Calculated properties

With transition-state theory with Eckart tunneling on r²SCAN-D4//ωB97X-D3(BJ), we obtain for the gas-phase reaction Al(CH3CH(CH3)O)(CH3)2 + Si(NH2)(OSiH3)3 → Al(NHSi(OSiH3)3)(CH3CH(CH3)O)(CH3) + CH4 (second reactant: a molecular model of an amino group on oxide; surface modeled: silicon oxynitride) (remark: not checked against measurements; overstated, as the saddle lies below the reactants) a log10 of the rate constant in cm³ molecule⁻¹ s⁻¹ (100 °C, high-pressure limit) of -16.8, a log10 of the rate constant in cm³ molecule⁻¹ s⁻¹ (200 °C, high-pressure limit) of -17.2, a log10 of the rate constant in cm³ molecule⁻¹ s⁻¹ (300 °C, high-pressure limit) of -17.4 and a log10 of the rate constant in cm³ molecule⁻¹ s⁻¹ (400 °C, high-pressure limit) of -17.5.
Calculations on the vapor-phase oxidative addition reaction between Ir(acac)(CO)<sub>2</sub> and HCl yielding IrH(acac)Cl(CO)<sub>2</sub> (acac: acetylacetonate) with transition-state theory with Eckart tunneling on PBE0-D3(BJ)//ωB97X-D3(BJ) (remark: the same calculation in ωB97M-V missed its lab check on rates; may be far slower at low pressure) yield a log10 of the rate constant in cm³ molecule⁻¹ s⁻¹ (100 °C, high-pressure limit) of -23.1, a log10 of the rate constant in cm³ molecule⁻¹ s⁻¹ (200 °C, high-pressure limit) of -21.0, a log10 of the rate constant in cm³ molecule⁻¹ s⁻¹ (300 °C, high-pressure limit) of -19.6 and a log10 of the rate constant in cm³ molecule⁻¹ s⁻¹ (400 °C, high-pressure limit) of -18.6.
With transition-state theory with Eckart tunneling on r²SCAN-D4//ωB97X-D3(BJ), we obtain for the gas-phase reaction Ru(C2H5)Cp(CO)2 + cyclo[OSiH2OSiH2OSiH2] → Ru(OSiH2OSiH2OSiH2CH2CH3)Cp(CO)2 (second reactant: a molecular model of a siloxane ring of three Si; surface modeled: silica) (remark: not checked against measurements; part of the path wasn't followed, so the barrier may be higher) a log10 of the rate constant in cm³ molecule⁻¹ s⁻¹ (100 °C, high-pressure limit) of -50.3, a log10 of the rate constant in cm³ molecule⁻¹ s⁻¹ (200 °C, high-pressure limit) of -43.0, a log10 of the rate constant in cm³ molecule⁻¹ s⁻¹ (300 °C, high-pressure limit) of -38.2 and a log10 of the rate constant in cm³ molecule⁻¹ s⁻¹ (400 °C, high-pressure limit) of -34.8.
With transition-state theory with Eckart tunneling on ωB97M-V//ωB97X-D3(BJ), we obtain for the gas-phase ligand exchange AlF3 + SiH2I2 → AlF2I + SiH2FI (remark: not checked against measurements; overstated, as the saddle lies below the reactants) a log10 of the rate constant in cm³ molecule⁻¹ s⁻¹ (100 °C, high-pressure limit) of -13.8, a log10 of the rate constant in cm³ molecule⁻¹ s⁻¹ (200 °C, high-pressure limit) of -13.9, a log10 of the rate constant in cm³ molecule⁻¹ s⁻¹ (300 °C, high-pressure limit) of -14.0 and a log10 of the rate constant in cm³ molecule⁻¹ s⁻¹ (400 °C, high-pressure limit) of -14.0.
Calculations on the gas-phase reaction HfCl4 + B(OH)(OSiH3)2 → Hf(OB(OSiH3)2)Cl3 + HCl (second reactant: a molecular model of boron's hydroxyl; surface modeled: silica) with transition-state theory with Eckart tunneling on r²SCAN-D4//ωB97X-D3(BJ) (remark: not checked against measurements; another of the model's groups binds in the highest saddle, which may lie too low) yield a log10 of the rate constant in cm³ molecule⁻¹ s⁻¹ (100 °C, high-pressure limit) of -15.1, a log10 of the rate constant in cm³ molecule⁻¹ s⁻¹ (200 °C, high-pressure limit) of -15.1, a log10 of the rate constant in cm³ molecule⁻¹ s⁻¹ (300 °C, high-pressure limit) of -15.2 and a log10 of the rate constant in cm³ molecule⁻¹ s⁻¹ (400 °C, high-pressure limit) of -15.2.
Calculations on the gas-phase reaction Al(CH3)3 + Si(NH2)(OSiH3)3 → Al(CH3)2(NH2) + Si(CH3)(OSiH3)3 (second reactant: a molecular model of an amino group on oxide; surface modeled: silicon oxynitride) with transition-state theory with Eckart tunneling on r²SCAN-D4//ωB97X-D3(BJ) (remark: not checked against measurements) yield a log10 of the rate constant in cm³ molecule⁻¹ s⁻¹ (100 °C, high-pressure limit) of -21.0, a log10 of the rate constant in cm³ molecule⁻¹ s⁻¹ (200 °C, high-pressure limit) of -20.2, a log10 of the rate constant in cm³ molecule⁻¹ s⁻¹ (300 °C, high-pressure limit) of -19.7 and a log10 of the rate constant in cm³ molecule⁻¹ s⁻¹ (400 °C, high-pressure limit) of -19.3.
Calculations on the gas-phase reaction CH3C(O)OH + SiH(OSiH3)3 → H2 + Si(OSiH3)3(OC(O)(CH3)) (second reactant: a molecular model of a hydride; surface modeled: silica) with transition-state theory with Eckart tunneling on ωB97M-V//ωB97X-D3(BJ) (remark: not checked against measurements) yield a log10 of the rate constant in cm³ molecule⁻¹ s⁻¹ (100 °C, high-pressure limit) of -27.0, a log10 of the rate constant in cm³ molecule⁻¹ s⁻¹ (200 °C, high-pressure limit) of -24.6, a log10 of the rate constant in cm³ molecule⁻¹ s⁻¹ (300 °C, high-pressure limit) of -23.0 and a log10 of the rate constant in cm³ molecule⁻¹ s⁻¹ (400 °C, high-pressure limit) of -21.8.
With transition-state theory with Eckart tunneling on PW6B95-D3(BJ)//ωB97X-D3(BJ), we obtain for the gas-phase reaction Mo(MeCp)(CO)(NO) + Si(OH)(NH2)3 → MoH(OSi(NH2)3)(MeCp)(CO)(NO) (second reactant: a molecular model of a silanol on nitride; surface modeled: silicon nitride) (remark: not checked against measurements; overstated, as the saddle lies below the reactants) a log10 of the rate constant in cm³ molecule⁻¹ s⁻¹ (100 °C, high-pressure limit) of -13.8, a log10 of the rate constant in cm³ molecule⁻¹ s⁻¹ (200 °C, high-pressure limit) of -14.4, a log10 of the rate constant in cm³ molecule⁻¹ s⁻¹ (300 °C, high-pressure limit) of -14.7 and a log10 of the rate constant in cm³ molecule⁻¹ s⁻¹ (400 °C, high-pressure limit) of -15.0.
With transition-state theory with Eckart tunneling on ωB97M-V//ωB97X-D3(BJ), we obtain for the gas-phase reaction Hf(N(CH3)2)3Cp + HOSiH2OSiH2OH → Hf(OSiH2OSiH2OH)(N(CH3)2)3 + CpH (path: proton relay through the neighboring OH; second reactant: a molecular model of a pair of neighbouring silanols; surface modeled: silica) (remark: not checked against measurements; the direct proton transfer may be lower) a log10 of the rate constant in cm³ molecule⁻¹ s⁻¹ (100 °C, high-pressure limit) of -29.5, a log10 of the rate constant in cm³ molecule⁻¹ s⁻¹ (200 °C, high-pressure limit) of -27.1, a log10 of the rate constant in cm³ molecule⁻¹ s⁻¹ (300 °C, high-pressure limit) of -25.5 and a log10 of the rate constant in cm³ molecule⁻¹ s⁻¹ (400 °C, high-pressure limit) of -24.3.
With transition-state theory with Eckart tunneling on PBE0-D3(BJ)//ωB97X-D3(BJ), we obtain for the vapor-phase reaction of the trimethylenemethane complex Ru(TMM)(CO)<sub>2</sub> with N<sub>2</sub>H<sub>4</sub> yielding Ru(NH<sub>2</sub>)<sub>2</sub>(TMM)(CO)<sub>2</sub> (tmm: trimethylenemethane) (remark: the same calculation in ωB97M-V missed its lab check on rates; spin-contaminated; needs a change of spin, so may be far slower; may be far slower at low pressure; the pair may be trapped as a complex) a log10 of the rate constant in cm³ molecule⁻¹ s⁻¹ (100 °C, singlet path, high-pressure limit) of -39.3, a log10 of the rate constant in cm³ molecule⁻¹ s⁻¹ (200 °C, singlet path, high-pressure limit) of -34.0, a log10 of the rate constant in cm³ molecule⁻¹ s⁻¹ (300 °C, singlet path, high-pressure limit) of -30.5 and a log10 of the rate constant in cm³ molecule⁻¹ s⁻¹ (400 °C, singlet path, high-pressure limit) of -28.0.
With transition-state theory with Eckart tunneling on r²SCAN-D4//ωB97X-D3(BJ), we obtain for the gas-phase reaction CoCp(CO)2 + SiH(NH2)3 → CoH(CO)2 + Si(NH2)3(cyclo[CHCHCHCHCH]) (second reactant: a molecular model of a hydride on nitride; surface modeled: silicon nitride) (remark: not checked against measurements; another of the model's groups binds in the highest saddle, which may lie too low; needs a change of spin, so may be far slower) a log10 of the rate constant in cm³ molecule⁻¹ s⁻¹ (100 °C, triplet path, high-pressure limit) of -39.7, a log10 of the rate constant in cm³ molecule⁻¹ s⁻¹ (200 °C, triplet path, high-pressure limit) of -33.1, a log10 of the rate constant in cm³ molecule⁻¹ s⁻¹ (300 °C, triplet path, high-pressure limit) of -29.7 and a log10 of the rate constant in cm³ molecule⁻¹ s⁻¹ (400 °C, triplet path, high-pressure limit) of -27.5.
Calculations on gas-phase silyl group transfer between NbF<sub>5</sub> and SiH<sub>2</sub>Cl<sub>2</sub> producing Nb(SiHCl<sub>2</sub>)F<sub>4</sub> and HF with transition-state theory with Eckart tunneling on r²SCAN-D4//ωB97X-D3(BJ) (remark: not checked against measurements) yield a log10 of the rate constant in cm³ molecule⁻¹ s⁻¹ (100 °C, high-pressure limit) of -36.1, a log10 of the rate constant in cm³ molecule⁻¹ s⁻¹ (200 °C, high-pressure limit) of -31.5, a log10 of the rate constant in cm³ molecule⁻¹ s⁻¹ (300 °C, high-pressure limit) of -28.5 and a log10 of the rate constant in cm³ molecule⁻¹ s⁻¹ (400 °C, high-pressure limit) of -26.3.
With transition-state theory with Eckart tunneling on PBE0-D3(BJ)//ωB97X-D3(BJ), we obtain for H + MoF<sub>6</sub> → HF + MoF<sub>5</sub> (abstraction, gas phase) (remark: not checked against measurements) a log10 of the rate constant in cm³ molecule⁻¹ s⁻¹ (100 °C, high-pressure limit) of -12.3, a log10 of the rate constant in cm³ molecule⁻¹ s⁻¹ (200 °C, high-pressure limit) of -11.8, a log10 of the rate constant in cm³ molecule⁻¹ s⁻¹ (300 °C, high-pressure limit) of -11.3 and a log10 of the rate constant in cm³ molecule⁻¹ s⁻¹ (400 °C, high-pressure limit) of -11.0.
With transition-state theory with Eckart tunneling on PW6B95-D3(BJ)//ωB97X-D3(BJ), we obtain for the gas-phase protolysis Ru(EtCp)(dmpd) + N2H4 → Ru(NH2NH)(EtCp) + Hdmpd (Hdmpd: 2,4-dimethyl-1,3-pentadiene, dmpd: 2,4-dimethylpentadienyl) (remark: the same calculation in ωB97M-V missed its lab check on rates) a log10 of the rate constant in cm³ molecule⁻¹ s⁻¹ (100 °C, high-pressure limit) of -27.6, a log10 of the rate constant in cm³ molecule⁻¹ s⁻¹ (200 °C, high-pressure limit) of -24.9, a log10 of the rate constant in cm³ molecule⁻¹ s⁻¹ (300 °C, high-pressure limit) of -23.1 and a log10 of the rate constant in cm³ molecule⁻¹ s⁻¹ (400 °C, high-pressure limit) of -21.9.
With transition-state theory with Eckart tunneling on PBE0-D3(BJ)//ωB97X-D3(BJ), we obtain for the gas-phase reaction MoO2Br2 + SiCl(OSiH3)3 → MoO(OSi(OSiH3)3)Br2Cl (second reactant: a molecular model of a chloride; surface modeled: silica) (remark: not checked against measurements; another of the model's groups binds in the highest saddle, which may lie too low) a log10 of the rate constant in cm³ molecule⁻¹ s⁻¹ (100 °C, high-pressure limit) of -28.2, a log10 of the rate constant in cm³ molecule⁻¹ s⁻¹ (200 °C, high-pressure limit) of -26.0, a log10 of the rate constant in cm³ molecule⁻¹ s⁻¹ (300 °C, high-pressure limit) of -24.6 and a log10 of the rate constant in cm³ molecule⁻¹ s⁻¹ (400 °C, high-pressure limit) of -23.5.
With transition-state theory with Eckart tunneling on PW6B95-D3(BJ)//ωB97X-D3(BJ), we obtain for the vapor-phase ligand metathesis of WOF<sub>4</sub> with SiH<sub>2</sub>Cl<sub>2</sub> giving WOClF<sub>3</sub> and SiH<sub>2</sub>ClF (remark: not checked against measurements; part of the path wasn't followed, so the barrier may be higher) a log10 of the rate constant in cm³ molecule⁻¹ s⁻¹ (100 °C, high-pressure limit) of -21.4, a log10 of the rate constant in cm³ molecule⁻¹ s⁻¹ (200 °C, high-pressure limit) of -20.0, a log10 of the rate constant in cm³ molecule⁻¹ s⁻¹ (300 °C, high-pressure limit) of -19.0 and a log10 of the rate constant in cm³ molecule⁻¹ s⁻¹ (400 °C, high-pressure limit) of -18.3.
Calculations on the vapor-phase ligand metathesis of WF<sub>6</sub> with BH<sub>3</sub> giving WHF<sub>5</sub> and BH<sub>2</sub>F with transition-state theory with Eckart tunneling on CCSD(T)//ωB97X-D3(BJ) (ωB97X-V for some structures) (remark: not checked against measurements; its basis overbinds saddles with such heavy atoms, so the barrier is probably too low) yield a log10 of the rate constant in cm³ molecule⁻¹ s⁻¹ (100 °C, high-pressure limit) of -17.1, a log10 of the rate constant in cm³ molecule⁻¹ s⁻¹ (200 °C, high-pressure limit) of -16.1, a log10 of the rate constant in cm³ molecule⁻¹ s⁻¹ (300 °C, high-pressure limit) of -15.5 and a log10 of the rate constant in cm³ molecule⁻¹ s⁻¹ (400 °C, high-pressure limit) of -15.0.
Calculations on the gas-phase reaction HfCpCl3 + Si(OCH3)(OSiH3)3 → Hf(OSi(OSiH3)3)CpCl2 + CH3Cl (second reactant: a molecular model of a methoxy group; surface modeled: silica) with transition-state theory with Eckart tunneling on PW6B95-D3(BJ)//ωB97X-D3(BJ) (remark: not checked against measurements) yield a log10 of the rate constant in cm³ molecule⁻¹ s⁻¹ (100 °C, high-pressure limit) of -42.1, a log10 of the rate constant in cm³ molecule⁻¹ s⁻¹ (200 °C, high-pressure limit) of -37.0, a log10 of the rate constant in cm³ molecule⁻¹ s⁻¹ (300 °C, high-pressure limit) of -33.6 and a log10 of the rate constant in cm³ molecule⁻¹ s⁻¹ (400 °C, high-pressure limit) of -31.1.
Calculations on the vapor-phase ligand metathesis of NbBr<sub>5</sub> with Al(C<sub>2</sub>H<sub>5</sub>)<sub>3</sub> giving Nb(C<sub>2</sub>H<sub>5</sub>)Br<sub>4</sub> and Al(C<sub>2</sub>H<sub>5</sub>)<sub>2</sub>Br with transition-state theory with Eckart tunneling on PW6B95-D3(BJ)//ωB97X-D3(BJ) (remark: not checked against measurements; overstated, as the saddle lies below the reactants) yield a log10 of the rate constant in cm³ molecule⁻¹ s⁻¹ (100 °C, high-pressure limit) of -9.6, a log10 of the rate constant in cm³ molecule⁻¹ s⁻¹ (200 °C, high-pressure limit) of -9.6, a log10 of the rate constant in cm³ molecule⁻¹ s⁻¹ (300 °C, high-pressure limit) of -10.0 and a log10 of the rate constant in cm³ molecule⁻¹ s⁻¹ (400 °C, high-pressure limit) of -10.7.
With transition-state theory with Eckart tunneling on r²SCAN-D4//ωB97X-D3(BJ), we obtain for the gas-phase reaction Hf(CH3O)(MeCp)2(CH3) + cyclo[CH2SiH2CH2SiH2] → Hf(CH2SiH2CH2SiH2CH3)(CH3O)(MeCp)2 (second reactant: a molecular model of a carbosilane ring of two Si; surface modeled: a low-k organosilicate) (remark: not checked against measurements; another of the model's groups binds in the highest saddle, which may lie too low) a log10 of the rate constant in cm³ molecule⁻¹ s⁻¹ (100 °C, high-pressure limit) of -42.5, a log10 of the rate constant in cm³ molecule⁻¹ s⁻¹ (200 °C, high-pressure limit) of -37.1, a log10 of the rate constant in cm³ molecule⁻¹ s⁻¹ (300 °C, high-pressure limit) of -33.6 and a log10 of the rate constant in cm³ molecule⁻¹ s⁻¹ (400 °C, high-pressure limit) of -31.1.
With transition-state theory with Eckart tunneling on PBE0-D3(BJ)//ωB97X-D3(BJ), we obtain for the gas-phase abstraction Ru(PhEt)(chd) + OH → Ru(cyclo[C(CH2CH2)CHCHCHCHCH])(chd) + H2O (PhEt: ethylbenzene, chd: 1,3-cyclohexadiene) (remark: not checked against measurements; overstated, as the saddle lies below the reactants) a log10 of the rate constant in cm³ molecule⁻¹ s⁻¹ (100 °C, high-pressure limit) of -11.5, a log10 of the rate constant in cm³ molecule⁻¹ s⁻¹ (200 °C, high-pressure limit) of -11.9, a log10 of the rate constant in cm³ molecule⁻¹ s⁻¹ (300 °C, high-pressure limit) of -12.1 and a log10 of the rate constant in cm³ molecule⁻¹ s⁻¹ (400 °C, high-pressure limit) of -12.3.
With transition-state theory with Eckart tunneling on ωB97M-V//ωB97X-D3(BJ), we obtain for the vapor-phase ligand metathesis of SiCl(CH<sub>3</sub>)<sub>3</sub> with BH<sub>3</sub> giving SiHCl(CH<sub>3</sub>)<sub>2</sub> and BH<sub>2</sub>CH<sub>3</sub> (remark: not checked against measurements) a log10 of the rate constant in cm³ molecule⁻¹ s⁻¹ (100 °C, high-pressure limit) of -21.5, a log10 of the rate constant in cm³ molecule⁻¹ s⁻¹ (200 °C, high-pressure limit) of -19.9, a log10 of the rate constant in cm³ molecule⁻¹ s⁻¹ (300 °C, high-pressure limit) of -18.8 and a log10 of the rate constant in cm³ molecule⁻¹ s⁻¹ (400 °C, high-pressure limit) of -18.1.
With transition-state theory with Eckart tunneling on ωB97M-V//ωB97X-D3(BJ), we obtain for the gas-phase silylation Ru(MeCp)2 + SiH4 → Ru(MeCp)(SiH3) + MeCpH (MeCpH: 1-methylcyclopentadiene) (remark: not checked against measurements; in ωB97M-V at 300 °C it's limited by the products' separation, so only an upper bound) a log10 of the rate constant in cm³ molecule⁻¹ s⁻¹ (100 °C, high-pressure limit) of -47.5, a log10 of the rate constant in cm³ molecule⁻¹ s⁻¹ (200 °C, high-pressure limit) of -38.7, a log10 of the rate constant in cm³ molecule⁻¹ s⁻¹ (300 °C, high-pressure limit) of -32.9 and a log10 of the rate constant in cm³ molecule⁻¹ s⁻¹ (400 °C, high-pressure limit) of -28.8.
Calculations on gas-phase silyl group transfer between MoF<sub>5</sub> and Si<sub>2</sub>H<sub>6</sub> producing Mo(SiH<sub>3</sub>)F<sub>4</sub> and SiH<sub>3</sub>F with transition-state theory with Eckart tunneling on r²SCAN-D4//ωB97X-D3(BJ) (remark: not checked against measurements; part of the path wasn't followed, so the barrier may be higher) yield a log10 of the rate constant in cm³ molecule⁻¹ s⁻¹ (100 °C, high-pressure limit) of -19.2, a log10 of the rate constant in cm³ molecule⁻¹ s⁻¹ (200 °C, high-pressure limit) of -18.3, a log10 of the rate constant in cm³ molecule⁻¹ s⁻¹ (300 °C, high-pressure limit) of -17.8 and a log10 of the rate constant in cm³ molecule⁻¹ s⁻¹ (400 °C, high-pressure limit) of -17.3.